Computed values

* a free-standing (101) film of 6 cation layers cut from tetragonal (P42/nmc) Hf0.5Zr0.5O2, indexed on a 3.6 × 3.6 × 5.2 Å cell, Hf and Zr in alternate planes, with 2 H2O taken up on each face, doped with 1 Ti for Hf per 45 Å² cell, dopants in the second cation layer at the face with the higher vacuum level before doping: PBEsol on r2SCAN+rVV10 geometries (remark: not checked against measurements; sensitive to the arrangement of H) vacuum-level step of the doped film minus that of the undoped film (each as the originally higher-level face minus the other) -0.02 eV